Simulation summary

tetragonal iron cobalt antimonide FeCo2Sb (space group #139), biaxially strained by -1.5% in the (001) plane by DFT (LDA) → net moment 0.90 μB/atom